First-principles data

ZnNb4C2As [Amm2, No. 38] | r2SCAN | atomic volume: 14.4 A^3/atom
TiCsTeSe [Cc, No. 9] | r2SCAN+rVV10 | atomic volume: 37.7 A^3/atom
In2TlRbI4 [P2/m, No. 10] | PBEsol0+SOC | atomic volume: 42.7 A^3/atom
Ca4Se3 [R-3m] | PET-OMAD-S (machine-learned potential) | atomic volume: 28.1 A^3/atom
Ag7Pd2Ba3 [R-3m, No. 166] | r2SCAN+D3(BJ)-ATM | atomic volume: 22.9 A^3/atom
ThLa2CaN4 [I4/mmm, No. 139] | HSE06 | atomic volume: 17.6 A^3/atom
Mg2Cu4SiGeSe7S [Pm, No. 6] | PBEsol | atomic volume: 21.6 A^3/atom
Pt2Ti2Mg [P4/mbm, No. 127] | EAM (force field) (remark: doubtful: it relaxed to a cell whose proportions differ from the given one's by over 8%) | atomic volume: 17.8 A^3/atom
Ge2Si5 [C2/m, No. 12] | HSE06 | atomic volume: 20.8 A^3/atom
In4IrLa [Pmma, No. 51] | r2SCAN | atomic volume: 23.6 A^3/atom
Cu5Sc6Mg [Cmmm, No. 65] | r2SCAN | atomic volume: 17.8 A^3/atom
CdZnS2 [P-4m2] | Stillinger-Weber (force field) | atomic volume: 22.2 A^3/atom
Pt6PbAl [P4/mmm] | r2SCAN | atomic volume: 16.0 A^3/atom
Sn2Cd4Se3S5 [Pm, No. 6] | PET-MAD-S 1.6 (machine-learned potential) | atomic volume: 27.9 A^3/atom
Ba6Se3S2 [C2, No. 5] | PBEsol | atomic volume: 36.9 A^3/atom
TiBi4 [C2/c] | PBEsol (remark: doubtful: it relaxed to a cell whose proportions differ from the given one's by over 8%) | atomic volume: 27.8 A^3/atom